Computed values

vdW-DF-C09 predicts that L12 TaIr3 (space group Pm-3m) (+1.5% biaxial strain in the (001) plane) has a lowest optical phonon frequency at Γ (imaginary shown as negative) of 118.9 cm⁻¹.
rev-vdW-DF2 gives WMoS$_2$Se$_2$ (space group P-6m2, hexagonal) (-1.2% equibiaxial strain in (0001)) a lowest optical phonon frequency at Γ (imaginary shown as negative) of 25.81 cm⁻¹.
PET-OMat-S (machine-learned potential) gives MoFeSn (space group P6$_3$/mmc, hexagonal) a lowest optical phonon frequency at Γ (imaginary shown as negative) of -45.55 cm⁻¹.
Stillinger-Weber (force field) predicts that Zn$_3$Hg$_3$Se$_2$Te$_4$ (space group P3m1, trigonal) has a lowest optical phonon frequency at Γ (imaginary shown as negative) of 20.79 cm⁻¹.
MEAM (force field) predicts that Fe3Co2Ni7 (space group Amm2) has a lowest optical phonon frequency at Γ (imaginary shown as negative) of 122.2 cm⁻¹.
PET-MAD-S 1.6 (machine-learned potential) predicts that Pd$_2$Au (space group Immm, orthorhombic) (shear strain of +4.5% between the [100] and [010] directions) has a lowest optical phonon frequency at Γ (imaginary shown as negative) of 99.23 cm⁻¹.
PET-OMAD-S (machine-learned potential) gives ZrTiSiGe (space group Pmmm) a lowest optical phonon frequency at Γ (imaginary shown as negative) of -62.32 cm⁻¹.
MACE-MPA-0 (machine-learned potential) predicts that GaVC2 (space group R3m) has a lowest optical phonon frequency at Γ (imaginary shown as negative) of 127.6 cm⁻¹.
DFT (PBEsol) predicts that Al$_4$P$_3$As (space group Amm2, orthorhombic) (uniaxial strain ∥ [010]: +1.2%) has a lowest optical phonon frequency at Γ (imaginary shown as negative) of 83.18 cm⁻¹.
SevenNet-l3i5 (machine-learned potential) gives Sc3AlO6 (space group Pm) a lowest optical phonon frequency at Γ (imaginary shown as negative) of -72.59 cm⁻¹.
SevenNet-l3i5 (machine-learned potential) predicts that SnSi$_2$Ge$_3$ (space group P3m1, trigonal) (uniaxial strain ∥ [0001]: +0.5%) has a lowest optical phonon frequency at Γ (imaginary shown as negative) of 53.06 cm⁻¹.
DFT (PBEsol) predicts that AlNbO4 (space group P21) has a lowest optical phonon frequency at Γ (imaginary shown as negative) of 132.9 cm⁻¹.
PET-MAD-S 1.6+D3(BJ) (machine-learned potential) gives Ca2Mg4SbBi3 (space group Cm) a lowest optical phonon frequency at Γ (imaginary shown as negative) of 42.41 cm⁻¹.
MACE-MPA-0 (machine-learned potential) predicts that zinc-blende BP (-1.5% equibiaxial strain in (001)) has a lowest optical phonon frequency at Γ (imaginary shown as negative) of 498.9 cm⁻¹.
DFT (PBE) gives AlIn$_3$As$_4$ (space group P-43m, cubic) (in the unit cell of AlIn$_3$P$_4$) a lowest optical phonon frequency at Γ (imaginary shown as negative) of 28.89 cm⁻¹.
PET-OMat-S (machine-learned potential) predicts that NbV$_2$WSi$_8$ (space group Pmmm, orthorhombic) has a lowest optical phonon frequency at Γ (imaginary shown as negative) of 166.5 cm⁻¹.